Computed values

1. gas-phase FeF(CO)<sub>2</sub> fragmentation yielding FeF(CO) and CO: PBE0-D3(BJ)//ωB97X-D3(BJ) (remark: not checked against measurements; a ground state's spin is unsure) dissociation energy at 0 K 0.87 eV
2. the gas-phase dissociation SiH(OMe) → SiH + OCH3: B2GP-PLYP-D3(BJ)//ωB97X-D3(BJ) (remark: not checked against measurements) dissociation energy at 0 K 4.63 eV
3. the gas-phase dissociation W(C6H6) → W + C6H6: CCSD(T)//ωB97X-D3(BJ) (remark: not checked against measurements; some of this molecule's thresholds have a large triples correction; a ground state's spin is unsure) dissociation energy at 0 K 2.14 eV
4. unimolecular decomposition of SnH<sub>3</sub>(g) to SnH<sub>2</sub>(g) and H(g): r²SCAN-D4//ωB97X-D3(BJ) (remark: not checked against measurements) dissociation energy at 0 K 2.16 eV
5. unimolecular decomposition of C<sub>2</sub>H<sub>3</sub>F(g) to C<sub>2</sub>H<sub>3</sub>(g) and F(g), parent molecule: fluoroethylene: CCSD(T)//ωB97X-D3(BJ) (remark: not checked against measurements) dissociation energy at 0 K 5.27 eV
6. unimolecular decomposition of RhClBr<sub>2</sub>(g) to RhClBr(g) and Br(g): ωB97M-V//ωB97X-D3(BJ) (remark: not checked against measurements; a ground state's spin is unsure) dissociation energy at 0 K 1.50 eV
7. unimolecular decomposition of CoBr(CO)(g) to Co(CO)(g) and Br(g): B2GP-PLYP-D3(BJ)//ωB97X-D3(BJ) (remark: not checked against measurements) dissociation energy at 0 K 4.35 eV
8. unimolecular decomposition of NiO(OH)(g) to Ni(OH)(g) and O(g): PBE0-D3(BJ)//ωB97X-D3(BJ) (remark: not checked against measurements) dissociation energy at 0 K 3.85 eV
9. unimolecular decomposition of GeCl<sub>3</sub>I(g) to GeCl<sub>2</sub>I(g) and Cl(g): B2GP-PLYP-D3(BJ)//ωB97X-D3(BJ) (remark: not checked against measurements) dissociation energy at 0 K 3.64 eV
10. gas-phase dissociation TiCp(OH) → Ti(OH) + Cp: PBE0-D3(BJ)//ωB97X-D3(BJ) (remark: not checked against measurements; a ground state's spin is unsure) dissociation energy at 0 K 4.44 eV
11. gas-phase dissociation SeMeBr → SeMe + Br: CCSD(T)//ωB97X-D3(BJ) (remark: not checked against measurements) dissociation energy at 0 K 2.14 eV
12. unimolecular decomposition of NbOBr<sub>2</sub>(g) to NbBr<sub>2</sub>(g) and O(g): PBE0-D3(BJ)//ωB97X-D3(BJ) (remark: not checked against measurements) dissociation energy at 0 K 7.13 eV
13. the gas-phase dissociation Mo(allyl)(CO)2 → Mo(CO)2 + allyl: ωB97M-V//ωB97X-D3(BJ) (remark: not checked against measurements; a ground state's spin is unsure) dissociation energy at 0 K 2.99 eV
14. the gas-phase dissociation SnHCl → SnH + Cl: B2GP-PLYP-D3(BJ)//ωB97X-D3(BJ) (remark: not checked against measurements) dissociation energy at 0 K 3.83 eV
15. unimolecular decomposition of InCl<sub>3</sub>(NH<sub>3</sub>)(g) to InCl<sub>2</sub>(NH<sub>3</sub>)(g) and Cl(g): ωB97M-V//ωB97X-D3(BJ) (remark: not checked against measurements) dissociation energy at 0 K 4.03 eV
16. unimolecular decomposition of TaI<sub>2</sub>(g) to TaI(g) and I(g): ωB97M-V//ωB97X-D3(BJ) (remark: not checked against measurements; includes a large, rough spin-orbit shift; a ground state's spin is unsure) dissociation energy at 0 K 3.85 eV
17. the gas-phase dissociation GaCl3(OMe2) → GaCl2(OMe2) + Cl: B2GP-PLYP-D3(BJ)//ωB97X-D3(BJ) (remark: not checked against measurements) dissociation energy at 0 K 4.44 eV
18. gas-phase dissociation SnMe2Br2 → SnMeBr2 + CH3: r²SCAN-D4//ωB97X-D3(BJ) (remark: not checked against measurements) dissociation energy at 0 K 2.54 eV
19. gas-phase dissociation MgH(NEtMe) → MgH + NEtMe: ωB97M-V//ωB97X-D3(BJ) (remark: not checked against measurements) dissociation energy at 0 K 3.01 eV
20. gas-phase SiCl(OH)<sub>3</sub> fragmentation yielding SiCl(OH)<sub>2</sub> and OH: r²SCAN-D4//ωB97X-D3(BJ) (remark: not checked against measurements) dissociation energy at 0 K 5.50 eV
21. gas-phase dissociation Ga(O)Me → GaMe + O: r²SCAN-D4//ωB97X-D3(BJ) (remark: not checked against measurements) dissociation energy at 0 K 4.59 eV
22. unimolecular decomposition of SiClI<sub>3</sub>(g) to SiClI<sub>2</sub>(g) and I(g): r²SCAN-D4//ωB97X-D3(BJ) (remark: not checked against measurements) dissociation energy at 0 K 2.75 eV
23. unimolecular decomposition of RuF(CO)(g) to Ru(CO)(g) and F(g): r²SCAN-D4//ωB97X-D3(BJ) (remark: not checked against measurements) dissociation energy at 0 K 4.42 eV
24. gas-phase dissociation SnMe3(NSi2H6) → SnMe2(NSi2H6) + CH3: ωB97M-V//ωB97X-D3(BJ) (remark: not checked against measurements) dissociation energy at 0 K 2.97 eV